Relaxed structures from a DFT study of Bi on B's site beside a vacancy of N in free-standing monolayer h-BN

They can include metastable forms and reference structures, such as a clean host or a free molecule. Learned potentials proposed many of the starting structures, and made any amorphous part.

A slab (B80BiN80, net moment 1 μB), relaxed in HSE06:
161
Lattice="22.4557 0 0 -11.2278 19.4472 0 0 0 16" pbc="T T F"
B 7.461 0.002 6.891
B 9.972 0.002 6.877
B 12.484 0.002 6.883
B 14.995 0.001 6.908
N 7.45 1.442 6.923
N 9.97 1.442 6.901
N 12.486 1.442 6.899
N 15.006 1.441 6.918
B 8.711 2.156 6.93
B 11.228 2.156 6.916
B 13.746 2.156 6.919
N 13.738 3.595 6.948
B -2.5 12.974 6.949
N -2.501 14.414 6.916
N 0 14.416 6.923
B -3.753 15.132 6.92
B -1.251 15.135 6.901
B 1.251 15.135 6.922
N -3.757 16.573 6.89
N -1.253 16.575 6.875
N 1.252 16.575 6.895
N 3.756 16.573 6.939
B -5.011 17.29 6.921
B -2.507 17.292 6.872
B 0 17.293 6.877
B 2.506 17.292 6.903
N -5.018 18.732 6.9
N -2.51 18.733 6.869
N 0 18.733 6.872
N 2.51 18.733 6.889
N 5.018 18.731 6.932
B 4.953 -0.001 6.968
N 4.919 1.442 7.002
N 17.538 1.44 6.997
B 6.187 2.154 6.976
B 16.27 2.153 6.958
N 6.209 3.594 7.014
N 8.718 3.596 6.974
N 11.228 3.596 6.954
N 16.248 3.594 6.971
N 18.756 3.59 7.041
B 7.466 4.312 7.011
B 9.974 4.312 6.986
B 12.482 4.312 6.97
B 14.991 4.312 6.969
B 17.496 4.31 7.004
N 7.474 5.753 7.048
N 9.977 5.752 7.032
N 12.48 5.753 7.012
N 14.982 5.753 6.995
N 17.482 5.753 7.01
B -3.733 6.483 7.034
B 11.228 6.472 7.045
B 13.73 6.472 7.02
B 16.23 6.474 7.007
N -3.739 7.925 7.024
N 16.224 7.916 7.022
B -4.988 8.643 7.018
B 14.974 8.637 7.05
B -2.497 8.656 7.029
N -4.991 10.084 7.014
N -2.497 10.095 7.005
N 0 10.098 7.024
N 2.497 10.095 7.045
B -3.746 10.811 6.996
B -1.249 10.817 6.998
B 1.249 10.817 7.019
B 3.746 10.811 7.046
B 16.216 10.803 7.041
N -6.242 12.244 7.04
N -3.747 12.251 6.972
N -1.249 12.256 6.965
N 1.249 12.256 6.986
N 3.747 12.251 7.023
B -4.997 12.969 6.99
B 0 12.976 6.957
B 2.499 12.974 6.988
B 4.996 12.969 7.048
N -5 14.41 6.966
N 2.501 14.414 6.957
N 4.999 14.409 7.027
B -6.25 15.127 7.024
B 3.752 15.132 6.972
N -6.256 16.568 7.001
B 5.011 17.29 6.969
B 6.275 19.445 6.989
B 3.643 2.149 7.079
B 18.814 2.147 7.063
N -1.214 3.614 7.14
N 3.701 3.591 7.083
B -2.47 4.323 7.087
B 2.471 4.323 7.126
B 4.961 4.31 7.056
B 0 4.371 7.137
N -2.483 5.767 7.07
N 0 5.796 7.116
N 2.484 5.767 7.117
N 4.974 5.754 7.075
B -1.249 6.505 7.083
B 1.249 6.505 7.108
B 3.733 6.484 7.093
B 6.227 6.474 7.069
B 8.726 6.472 7.059
N -1.248 7.941 7.057
N 1.248 7.941 7.083
N 3.739 7.926 7.083
N 6.233 7.916 7.084
N 8.73 7.913 7.096
N 11.228 7.912 7.093
N 13.727 7.913 7.058
B 4.988 8.643 7.079
B 7.483 8.636 7.1
B 9.98 8.633 7.119
B 12.477 8.634 7.099
B 0 8.66 7.056
B 2.497 8.656 7.071
N 4.991 10.084 7.071
N 7.485 10.078 7.12
N 12.476 10.074 7.148
N 14.971 10.078 7.072
B 6.24 10.803 7.095
B 13.722 10.799 7.13
N 6.241 12.243 7.095
B 14.966 12.962 7.107
N -7.493 14.401 7.113
B 6.249 15.127 7.082
N 6.255 16.567 7.056
B -7.505 17.284 7.123
N -7.513 18.728 7.068
N 7.513 18.727 7.099
N 2.348 1.434 7.185
N 20.109 1.434 7.182
B -1.055 2.183 7.161
B 1.055 2.182 7.17
N 1.214 3.614 7.161
N 9.981 10.074 7.166
B 8.734 10.798 7.163
B 11.229 10.796 7.193
N 8.736 12.239 7.203
N 13.72 12.239 7.168
B 7.49 12.961 7.155
N 7.492 14.401 7.164
B 13.718 15.118 7.25
B 7.505 17.284 7.165
N 11.229 12.235 7.263
B 9.984 12.96 7.28
B 12.474 12.961 7.262
B 8.738 15.118 7.286
N -8.738 16.554 7.295
N 8.739 16.553 7.33
N 9.984 14.399 7.371
N 12.473 14.4 7.352
B -8.749 19.431 7.357
B 8.752 19.431 7.371
B 11.229 15.127 7.476
B -9.951 17.271 7.638
N 11.23 16.561 7.693
B 9.955 17.272 7.653
N -9.826 18.675 7.878
N 9.833 18.679 7.887
Bi 0.009 0.211 9.131

A slab (B80BiN80, charge -1), relaxed in r2SCAN+rVV10:
161
Lattice="22.4948 0 0 -11.2474 19.4811 0 0 0 16" pbc="T T F"
Bi -0.008 0.734 6.83
B 21.051 2.15 7.992
B 1.441 2.151 7.978
N -9.857 18.77 8.062
N 9.853 18.77 8.078
N -1.289 3.587 8.22
N 1.288 3.588 8.212
B 0 4.278 8.25
N 11.246 16.636 8.257
B -9.973 17.379 8.259
B 9.97 17.379 8.274
N 2.588 1.446 8.447
N 0 5.732 8.437
B 11.246 15.208 8.431
B -8.691 19.455 8.403
B 8.69 19.455 8.429
N 19.907 1.446 8.473
B 2.51 4.312 8.506
B 19.985 4.312 8.514
B -1.246 6.465 8.541
B 1.247 6.465 8.543
N 9.998 14.455 8.535
N 12.496 14.455 8.52
N -8.733 16.607 8.532
N -2.504 5.76 8.589
N 2.504 5.76 8.589
N -1.247 7.916 8.627
N 1.248 7.915 8.634
N 11.247 12.283 8.63
B 10 13.018 8.62
B 12.495 13.018 8.606
B -8.746 15.177 8.585
B 8.745 15.178 8.612
N 8.732 16.607 8.56
B 3.787 2.162 8.714
B 18.709 2.162 8.74
N 3.766 3.611 8.69
N 18.73 3.611 8.706
B 3.748 6.483 8.71
B 18.747 6.484 8.703
N -3.748 7.93 8.717
N 3.749 7.929 8.735
B -2.495 8.643 8.694
B 0 8.64 8.661
B 2.495 8.643 8.71
N -2.496 10.089 8.747
N 0 10.086 8.742
N 12.496 10.114 8.747
B 8.75 10.84 8.748
B 11.247 10.844 8.711
B 13.745 10.84 8.726
N 8.75 12.281 8.7
N 13.745 12.28 8.674
B -7.498 13 8.711
B 7.499 13.001 8.747
N -7.495 14.438 8.703
N 7.495 14.438 8.742
B -7.489 17.317 8.698
B 7.49 17.318 8.735
N -7.453 18.755 8.726
B 5.003 4.329 8.824
B 17.493 4.33 8.834
N 5.003 5.774 8.8
N 17.492 5.775 8.798
B 16.246 6.497 8.847
N 6.25 7.941 8.823
N 16.245 7.941 8.803
B -4.997 8.656 8.761
B 4.997 8.655 8.785
B 7.5 8.667 8.826
B 9.999 8.672 8.83
B 12.497 8.672 8.822
B 14.996 8.667 8.805
N -4.998 10.099 8.763
N 2.497 10.088 8.77
N 4.998 10.099 8.796
N 7.5 10.109 8.788
N 9.999 10.114 8.758
N 14.995 10.109 8.76
B -6.248 10.827 8.76
B -3.746 10.816 8.776
B -1.248 10.81 8.779
B 1.248 10.81 8.792
B 3.746 10.815 8.808
B 6.248 10.827 8.795
N -6.247 12.268 8.76
N -3.745 12.258 8.823
N 6.248 12.268 8.801
B -4.997 12.985 8.814
B -6.246 15.153 8.802
B 6.247 15.153 8.846
N -6.237 16.589 8.842
N 7.454 18.755 8.762
N 5.025 1.444 8.918
N 17.472 1.445 8.95
N 7.501 5.779 8.934
N 14.995 5.779 8.931
B 6.249 6.497 8.856
B 8.749 6.502 8.931
B 11.248 6.504 8.949
B 13.747 6.502 8.925
N 8.75 7.946 8.863
N 11.248 7.947 8.867
N 13.745 7.946 8.851
N -1.248 12.253 8.856
N 1.249 12.253 8.871
N 3.746 12.257 8.861
B -2.497 12.978 8.877
B 0 12.976 8.906
B 2.498 12.978 8.906
B 4.997 12.985 8.857
N -4.993 14.425 8.861
N 4.995 14.425 8.906
B -3.748 15.145 8.944
N 6.238 16.59 8.885
B -6.234 19.475 8.9
B 6.235 19.476 8.937
B 6.258 2.165 9.001
B 16.238 2.166 9.025
N 6.254 3.613 8.961
N 16.242 3.613 8.975
B 7.499 4.334 8.994
B 14.996 4.334 9.001
N 9.999 5.781 8.987
N 12.497 5.781 8.986
N -2.496 14.42 8.952
N 0 14.418 8.99
N 2.497 14.42 8.982
B -1.249 15.142 9.013
B 1.249 15.142 9.028
B 3.749 15.145 8.984
N -3.743 16.586 9.012
B -4.997 17.311 8.963
B 4.998 17.311 9.005
N -4.983 18.754 9.017
N 7.508 1.443 9.093
N 14.988 1.444 9.118
B 8.751 2.167 9.114
B 11.248 2.168 9.148
B 13.745 2.167 9.128
N 8.751 3.613 9.071
N 11.248 3.614 9.102
N 13.745 3.614 9.079
B 9.998 4.336 9.057
B 12.497 4.336 9.06
N -1.248 16.585 9.086
N 1.248 16.585 9.101
N 3.745 16.586 9.052
B -2.498 17.309 9.082
B 0 17.309 9.124
B 2.499 17.309 9.109
N -2.494 18.754 9.129
N 4.985 18.754 9.057
B -3.744 19.477 9.089
B 3.745 19.478 9.12
N 10.001 1.444 9.158
N 12.495 1.444 9.167
N 0 18.754 9.167
N 2.494 18.754 9.154
B -1.248 19.478 9.158
B 1.249 19.478 9.17

A slab (B80BiN80, charge -1), relaxed in HSE06:
161
Lattice="22.4557 0 0 -11.2278 19.4472 0 0 0 16" pbc="T T F"
Bi -0.002 0.732 6.823
B 1.443 2.147 7.966
B 21.012 2.147 7.969
N -9.836 18.737 8.05
N 9.837 18.737 8.05
N -1.288 3.581 8.201
N 1.287 3.581 8.198
B 0 4.269 8.237
N 11.228 16.608 8.255
B -9.952 17.349 8.258
B 9.953 17.349 8.256
N 2.59 1.444 8.429
N 19.867 1.444 8.438
N 0 5.721 8.429
B 11.228 15.184 8.437
B -8.671 19.42 8.39
B 8.672 19.42 8.395
B 2.507 4.305 8.493
B 19.949 4.305 8.5
B -1.245 6.453 8.541
B 1.244 6.453 8.536
N 9.981 14.431 8.534
N 12.475 14.431 8.54
N -8.716 16.579 8.541
N 8.717 16.579 8.535
N -2.5 5.75 8.586
N 2.5 5.75 8.578
N -1.245 7.901 8.638
N 1.245 7.901 8.632
B 9.982 12.997 8.628
B 12.473 12.997 8.634
B -8.73 15.152 8.606
B 8.73 15.152 8.596
B 3.785 2.159 8.701
B 18.672 2.158 8.709
N 3.761 3.605 8.679
N 18.695 3.605 8.687
B 3.742 6.472 8.702
B 18.714 6.472 8.714
N -3.742 7.916 8.743
N 3.742 7.916 8.729
B -2.491 8.627 8.718
B 0 8.624 8.67
B 2.49 8.627 8.708
B 11.228 10.827 8.74
N 8.735 12.26 8.702
N 11.228 12.263 8.653
N 13.721 12.26 8.713
B 7.485 12.979 8.738
N -7.482 14.414 8.737
N 7.482 14.413 8.723
B -7.475 17.288 8.707
B 7.475 17.288 8.702
N -7.437 18.723 8.722
N 7.438 18.722 8.724
B 4.995 4.322 8.819
B 17.461 4.322 8.828
N 4.995 5.765 8.796
N 17.461 5.765 8.807
N 6.239 7.928 8.825
N 16.216 7.927 8.84
B -4.988 8.641 8.797
B 4.988 8.641 8.782
B 7.486 8.653 8.834
B 14.969 8.653 8.846
N -4.989 10.081 8.808
N -2.492 10.07 8.782
N 0 10.067 8.759
N 2.492 10.07 8.771
N 4.989 10.082 8.792
N 7.487 10.093 8.792
N 9.982 10.098 8.78
N 12.474 10.098 8.785
N 14.968 10.093 8.806
B -6.237 10.809 8.807
B -3.739 10.796 8.82
B -1.246 10.79 8.809
B 1.245 10.79 8.802
B 3.739 10.796 8.805
B 6.237 10.809 8.791
B 8.735 10.822 8.758
B 13.721 10.823 8.768
N -6.237 12.247 8.807
N 6.236 12.247 8.791
B -7.486 12.979 8.752
B 4.988 12.963 8.844
B -6.235 15.127 8.836
B 6.235 15.127 8.821
N 5.019 1.442 8.913
N 17.438 1.442 8.919
N 7.488 5.77 8.943
B 6.239 6.486 8.857
B 8.733 6.492 8.946
B 16.217 6.486 8.869
N 8.734 7.933 8.88
N 11.228 7.935 8.899
N 13.721 7.933 8.889
B 9.981 8.659 8.854
B 12.475 8.659 8.859
N -3.739 12.236 8.87
N -1.246 12.231 8.89
N 1.246 12.231 8.883
N 3.739 12.236 8.855
B -4.988 12.963 8.861
B -2.493 12.955 8.918
B 0 12.953 8.929
B 2.493 12.955 8.906
N -4.985 14.4 8.903
N 4.985 14.4 8.886
N -6.226 16.561 8.864
N 6.226 16.561 8.853
B -6.221 19.442 8.901
B 6.221 19.442 8.902
B 6.249 2.162 9.003
B 16.207 2.162 9.006
N 6.244 3.607 8.961
N 16.212 3.607 8.967
B 7.486 4.327 9.001
B 14.97 4.327 9.007
N 9.981 5.772 9.008
N 12.474 5.772 9.011
N 14.968 5.77 8.952
B 11.228 6.494 8.975
B 13.722 6.492 8.954
N -2.492 14.394 8.991
N 0 14.393 9.011
N 2.492 14.394 8.979
B -3.741 15.119 8.983
B -1.247 15.116 9.041
B 1.247 15.116 9.035
B 3.741 15.119 8.968
N -3.737 16.557 9.044
N 3.737 16.557 9.031
B -4.988 17.281 8.986
B 4.988 17.281 8.975
N -4.974 18.722 9.031
N 4.974 18.721 9.026
N 7.496 1.442 9.104
N 14.96 1.441 9.103
B 8.736 2.164 9.126
B 13.72 2.164 9.126
N 8.735 3.608 9.084
N 11.228 3.608 9.118
N 13.72 3.608 9.086
B 9.98 4.33 9.074
B 12.475 4.33 9.076
N -1.246 16.556 9.11
N 1.246 16.556 9.104
B -2.494 17.279 9.108
B 0 17.279 9.136
B 2.494 17.279 9.099
N -2.489 18.721 9.149
N 2.489 18.721 9.143
B -3.737 19.444 9.104
B 3.737 19.444 9.099
N 9.983 1.442 9.171
N 12.472 1.441 9.17
B 11.228 2.164 9.158
N 0 18.721 9.177
B -1.246 19.445 9.172
B 1.246 19.444 9.169

A slab (B80BiN80, charge -2, net moment 1 μB), relaxed in r2SCAN+rVV10:
161
Lattice="22.4948 0 0 -11.2474 19.4811 0 0 0 16" pbc="T T F"
B 9.988 0 6.848
B 12.508 0 6.848
N -2.516 18.764 6.846
N 0.001 18.765 6.841
N 2.517 18.764 6.845
B 7.467 -0.001 6.861
B 15.029 -0.001 6.86
N 4.916 1.44 6.94
N 7.457 1.442 6.88
N 9.986 1.443 6.866
N 12.511 1.443 6.867
N 15.039 1.442 6.881
N 17.58 1.44 6.942
B 6.181 2.152 6.926
B 8.719 2.156 6.892
B 11.248 2.158 6.886
B 13.777 2.156 6.894
B 16.316 2.152 6.928
N 8.73 3.6 6.938
N 11.248 3.6 6.932
N 13.766 3.599 6.941
N 0 14.442 6.935
N 2.506 14.44 6.949
B -1.254 15.161 6.916
B 1.255 15.161 6.915
N -3.764 16.601 6.901
N -1.255 16.603 6.871
N 1.256 16.603 6.869
N 3.765 16.601 6.898
B -5.026 17.32 6.923
B -2.513 17.322 6.867
B 0.001 17.322 6.856
B 2.514 17.322 6.866
B 5.026 17.32 6.92
N -5.031 18.762 6.875
N 5.032 18.762 6.873
B -6.301 19.478 6.924
B 6.302 19.478 6.923
B 3.612 2.141 7.012
B 18.885 2.14 7.016
N 3.697 3.594 7.044
N 6.212 3.597 6.967
N 16.284 3.597 6.972
B 4.952 4.309 7.025
B 7.47 4.314 6.977
B 9.989 4.316 6.962
B 12.508 4.316 6.963
B 15.027 4.314 6.981
B 17.545 4.308 7.032
N 7.484 5.76 7.028
N 9.993 5.76 7.018
N 12.503 5.76 7.02
N 15.013 5.76 7.033
B 8.738 6.48 7.048
B 11.248 6.48 7.049
N -3.753 12.274 7.046
N -1.251 12.28 7.022
N 1.252 12.28 7.02
N 3.754 12.274 7.041
B -2.504 12.998 7.006
B 0 13 6.991
B 2.505 12.998 7.003
N -5.008 14.435 7.018
N -2.505 14.44 6.952
N 5.009 14.434 7.013
B -3.761 15.159 6.954
B 3.762 15.159 6.951
N -6.269 16.596 7.018
N 6.27 16.595 7.014
N -7.535 18.757 7.026
N 7.536 18.756 7.025
N 2.334 1.431 7.081
N 20.163 1.429 7.083
B -0.957 2.158 7.11
B 0.961 2.161 7.1
N 18.799 3.594 7.051
N 4.978 5.761 7.072
N 17.519 5.76 7.079
B -3.73 6.488 7.131
B 3.732 6.489 7.124
B 6.23 6.48 7.065
B 13.759 6.48 7.052
B 16.267 6.48 7.071
N -3.742 7.939 7.13
N 3.744 7.939 7.124
N 6.242 7.928 7.095
N 8.744 7.925 7.099
N 11.248 7.924 7.109
N 13.752 7.925 7.103
N 16.255 7.928 7.102
B 7.493 8.649 7.112
B 9.996 8.647 7.133
B 12.5 8.647 7.135
B 15.003 8.649 7.117
B -4.992 8.656 7.113
B -2.499 8.671 7.137
B 2.5 8.671 7.133
B 4.994 8.656 7.107
N -4.998 10.102 7.106
N -2.5 10.116 7.1
N 0.001 10.121 7.103
N 2.502 10.116 7.096
N 4.999 10.102 7.1
N 7.498 10.095 7.14
N 14.998 10.095 7.144
B -6.249 10.822 7.122
B -3.751 10.831 7.084
B -1.251 10.837 7.077
B 1.252 10.837 7.074
B 3.752 10.831 7.079
B 6.25 10.822 7.117
N -6.252 12.265 7.115
N 6.253 12.265 7.11
B -5.006 12.993 7.059
B 5.007 12.993 7.054
B -6.264 15.156 7.068
B 6.265 15.156 7.064
B -7.528 17.319 7.124
B 7.528 17.319 7.121
N -1.205 3.62 7.216
N 1.207 3.621 7.205
B -2.452 4.316 7.16
B 2.455 4.317 7.151
B 0.001 4.379 7.226
N -2.482 5.776 7.179
N 0.001 5.818 7.234
N 2.484 5.777 7.172
B -1.248 6.516 7.203
B 1.249 6.517 7.199
N -1.25 7.961 7.174
N 1.251 7.961 7.17
B 0.001 8.677 7.154
N 9.998 10.09 7.192
N 12.498 10.09 7.193
B 8.749 10.818 7.187
B 11.248 10.816 7.232
B 13.747 10.818 7.191
N 8.752 12.261 7.228
N 13.744 12.261 7.232
B 7.504 12.988 7.169
B 14.992 12.988 7.174
N -7.506 14.428 7.169
N 7.507 14.427 7.165
N 11.248 12.257 7.309
B 10.001 12.989 7.317
B 12.495 12.989 7.318
B 8.756 15.154 7.295
B 13.739 15.154 7.298
N -8.757 16.587 7.319
N 8.757 16.586 7.317
B -8.79 19.475 7.298
B 8.79 19.474 7.3
N 10.001 14.427 7.405
N 12.494 14.428 7.406
B 11.248 15.168 7.52
N 11.248 16.598 7.726
B -9.974 17.329 7.662
B 9.974 17.327 7.663
N -9.854 18.73 7.859
N 9.851 18.727 7.863
Bi -0.001 0.284 9.159

A slab (B80BiN80, charge -2, net moment 1 μB), relaxed in r2SCAN+rVV10:
161
Lattice="22.4948 0 0 -11.2474 19.4811 0 0 0 16" pbc="T T F"
Bi 0.002 0.736 6.813
B 1.444 2.153 7.969
B 21.052 2.153 7.964
N 9.854 18.769 8.046
N -9.853 18.769 8.054
N -1.288 3.589 8.2
N 1.29 3.589 8.202
B 0.001 4.28 8.239
N 11.248 16.636 8.245
B -9.97 17.379 8.254
B 9.971 17.379 8.251
N 2.59 1.447 8.444
N 19.905 1.446 8.437
N 0.001 5.733 8.433
B 11.248 15.208 8.427
B -8.689 19.455 8.4
B 8.689 19.455 8.392
B 2.511 4.313 8.502
B 19.985 4.313 8.498
B -1.246 6.466 8.542
B 1.247 6.466 8.544
N 9.999 14.455 8.527
N 12.497 14.455 8.528
N -8.732 16.607 8.539
N 8.733 16.607 8.535
N -2.504 5.761 8.585
N 2.505 5.761 8.588
N -1.247 7.916 8.639
N 1.248 7.916 8.64
N 11.248 12.284 8.643
B 10 13.019 8.622
B 12.495 13.019 8.622
B -8.745 15.178 8.598
B 8.745 15.178 8.596
B 3.788 2.162 8.715
B 18.707 2.162 8.709
N 3.767 3.612 8.691
N 18.729 3.611 8.685
B 3.749 6.484 8.714
B 18.747 6.484 8.71
N -3.748 7.93 8.737
N 3.749 7.93 8.741
B -2.495 8.643 8.715
B 0 8.64 8.674
B 2.496 8.643 8.718
B 11.248 10.844 8.731
N 8.75 12.281 8.701
N 13.745 12.281 8.701
B -7.498 13.001 8.742
B 7.499 13.001 8.742
N -7.495 14.438 8.729
N 7.495 14.438 8.728
B -7.489 17.318 8.71
B 7.489 17.318 8.705
N -7.453 18.755 8.732
N 7.453 18.755 8.725
B 5.003 4.33 8.831
B 17.492 4.33 8.825
N 5.003 5.775 8.807
N 17.492 5.775 8.802
N 6.251 7.941 8.834
N 16.245 7.941 8.83
B -4.997 8.656 8.789
B 4.997 8.656 8.793
B 7.5 8.667 8.839
B 14.996 8.667 8.836
N -4.997 10.099 8.799
N -2.496 10.089 8.779
N 0 10.085 8.764
N 2.497 10.089 8.781
N 4.998 10.099 8.803
N 7.501 10.11 8.798
N 9.999 10.115 8.776
N 12.496 10.115 8.775
N 14.995 10.11 8.795
B -6.248 10.828 8.797
B -3.745 10.815 8.814
B -1.247 10.81 8.809
B 1.248 10.81 8.81
B 3.746 10.815 8.816
B 6.249 10.828 8.8
B 8.75 10.84 8.758
B 13.745 10.84 8.756
N -6.247 12.269 8.799
N 6.248 12.269 8.8
B -6.246 15.153 8.832
B 6.247 15.153 8.83
N 5.025 1.445 8.926
N 17.471 1.445 8.919
N 14.995 5.779 8.947
B 6.25 6.497 8.868
B 13.747 6.503 8.948
B 16.246 6.497 8.863
N 8.75 7.946 8.883
N 11.248 7.948 8.894
N 13.746 7.946 8.88
B 9.999 8.673 8.852
B 12.497 8.673 8.851
N -3.746 12.258 8.866
N -1.248 12.253 8.891
N 1.249 12.253 8.892
N 3.746 12.258 8.867
B -4.996 12.985 8.855
B -2.497 12.978 8.917
B 0 12.976 8.935
B 2.498 12.978 8.918
B 4.997 12.985 8.855
N -4.994 14.425 8.899
N 4.995 14.425 8.899
N -6.238 16.59 8.865
N 6.238 16.59 8.861
B -6.233 19.476 8.912
B 6.234 19.476 8.905
B 6.258 2.166 9.015
B 16.237 2.166 9.009
N 6.254 3.613 8.973
N 16.242 3.613 8.968
B 7.499 4.334 9.012
B 14.997 4.334 9.007
N 7.501 5.779 8.952
N 9.999 5.781 9.011
N 12.497 5.781 9.009
B 8.749 6.503 8.952
B 11.248 6.505 8.974
N -2.496 14.42 8.992
N 0 14.418 9.019
N 2.497 14.42 8.992
B -3.748 15.145 8.982
B -1.249 15.142 9.046
B 1.25 15.142 9.046
B 3.748 15.145 8.981
N -3.744 16.587 9.047
N 3.745 16.587 9.044
B -4.997 17.311 8.99
B 4.998 17.311 8.986
N -4.984 18.755 9.039
N 4.985 18.755 9.034
N 7.508 1.444 9.114
N 14.988 1.444 9.109
B 8.751 2.167 9.136
B 13.745 2.167 9.132
N 8.75 3.614 9.093
N 11.248 3.614 9.123
N 13.745 3.614 9.089
B 9.998 4.337 9.08
B 12.497 4.337 9.078
N -1.248 16.585 9.117
N 1.249 16.585 9.116
B -2.499 17.309 9.114
B 0 17.309 9.146
B 2.499 17.309 9.111
B -3.744 19.478 9.113
B 3.745 19.478 9.108
N 10 1.444 9.18
N 12.495 1.444 9.179
B 11.248 2.168 9.166
N -2.494 18.754 9.157
N 0 18.754 9.187
N 2.495 18.754 9.154
B -1.248 19.479 9.182
B 1.249 19.479 9.18

A slab (B80BiN80, charge +1), relaxed in HSE06:
161
Lattice="22.4557 0 0 -11.2278 19.4472 0 0 0 16" pbc="T T F"
Bi 0.001 0.385 6.991
N -9.82 18.688 8.035
N 9.821 18.688 8.033
N 11.228 16.574 8.234
B -9.951 17.269 8.261
B 9.951 17.269 8.26
B 11.228 15.13 8.441
B -8.677 19.411 8.437
B 8.677 19.411 8.433
N 2.46 1.431 8.532
N 19.996 1.431 8.529
B 1.283 2.215 8.494
B 21.174 2.215 8.492
N 9.983 14.41 8.547
N 12.473 14.41 8.548
N -8.727 16.561 8.547
N 8.727 16.561 8.546
N -1.237 3.607 8.58
N 1.237 3.608 8.582
B 0 4.355 8.616
B 9.982 12.967 8.643
B 12.474 12.967 8.643
B -8.731 15.119 8.613
B 8.731 15.119 8.612
B 3.742 2.165 8.7
B 18.713 2.165 8.696
N 3.734 3.599 8.727
N 18.722 3.599 8.723
B 2.509 4.337 8.681
B 19.947 4.337 8.679
N -2.494 5.764 8.73
N 0 5.769 8.693
N 2.494 5.764 8.733
B -1.253 6.496 8.736
B 1.253 6.496 8.737
B 11.228 10.806 8.733
N 8.736 12.248 8.72
N 11.228 12.247 8.661
N 13.72 12.248 8.719
N -7.487 14.405 8.734
N 7.488 14.405 8.734
B -7.478 17.274 8.689
B 7.478 17.274 8.687
N -7.464 18.722 8.713
N 7.464 18.722 8.709
N 4.974 1.443 8.805
N 17.482 1.443 8.8
B 4.995 4.326 8.802
B 17.461 4.326 8.798
N 4.988 5.761 8.81
N 17.468 5.761 8.806
B -3.749 6.49 8.784
B 3.749 6.49 8.786
B 6.242 6.486 8.839
B 16.214 6.486 8.835
N -3.743 7.923 8.81
N -1.248 7.925 8.788
N 1.249 7.925 8.788
N 3.744 7.924 8.812
N 6.239 7.924 8.832
N 8.734 7.924 8.837
N 11.228 7.925 8.834
N 13.722 7.924 8.835
N 16.217 7.923 8.83
B -4.994 8.647 8.826
B -2.499 8.649 8.816
B 2.499 8.649 8.818
B 4.994 8.647 8.828
B 7.488 8.646 8.826
B 9.982 8.646 8.815
B 12.474 8.646 8.814
B 14.968 8.646 8.824
B 0 8.65 8.81
N -4.992 10.084 8.835
N 4.992 10.084 8.837
N 7.488 10.086 8.804
N 9.981 10.086 8.768
N 12.475 10.086 8.767
N 14.968 10.086 8.802
B -6.241 10.805 8.818
B 6.241 10.805 8.82
B 8.735 10.807 8.765
B 13.721 10.806 8.764
N -6.24 12.245 8.813
N 6.24 12.245 8.814
B 7.487 12.964 8.756
B 14.969 12.963 8.756
B -6.238 15.12 8.808
B 6.239 15.12 8.808
N -6.238 16.563 8.815
N 6.238 16.563 8.813
B -6.226 19.444 8.829
B 6.226 19.444 8.825
N 7.477 1.444 8.936
N 14.979 1.444 8.932
B 6.234 2.164 8.871
B 16.221 2.164 8.867
N 6.232 3.602 8.856
N 8.73 3.604 8.926
N 11.228 3.604 8.947
N 13.726 3.603 8.924
N 16.224 3.602 8.851
B 7.487 4.325 8.886
B 9.981 4.325 8.925
B 12.475 4.325 8.923
B 14.969 4.325 8.883
N 7.484 5.763 8.866
N 9.98 5.764 8.892
N 12.476 5.764 8.89
N 14.972 5.763 8.863
B 8.735 6.485 8.868
B 11.228 6.485 8.875
B 13.721 6.485 8.865
N -2.496 10.084 8.851
N 0 10.084 8.854
N 2.496 10.084 8.852
B -3.745 10.806 8.856
B -1.249 10.807 8.872
B 1.249 10.807 8.873
B 3.746 10.806 8.858
N -3.744 12.245 8.88
N -1.248 12.245 8.909
N 1.248 12.245 8.91
N 3.744 12.245 8.881
B -4.992 12.964 8.856
B -2.496 12.966 8.913
B 0 12.966 8.93
B 2.497 12.966 8.913
B 4.992 12.964 8.857
N -4.992 14.405 8.871
N -2.497 14.406 8.943
N 2.497 14.406 8.943
N 4.993 14.405 8.871
B -3.744 15.125 8.924
B 3.745 15.125 8.924
N -3.745 16.567 8.948
N 3.746 16.567 8.946
B -4.99 17.283 8.9
B 4.991 17.283 8.898
N -4.99 18.729 8.916
N 4.99 18.729 8.913
B 7.488 0.002 8.953
B 9.981 0.003 8.998
B 12.475 0.003 8.997
B 14.968 0.002 8.95
N 9.978 1.444 8.984
N 12.478 1.444 8.983
B 8.731 2.164 8.953
B 11.228 2.164 8.975
B 13.725 2.164 8.95
N 0 14.406 8.964
B -1.248 15.126 8.971
B 1.248 15.126 8.971
N -1.249 16.568 8.995
N 1.249 16.568 8.995
B -2.496 17.287 8.983
B 0 17.288 9.004
B 2.496 17.287 8.982
N -2.497 18.73 8.989
N 0 18.73 9.009
N 2.497 18.73 8.987
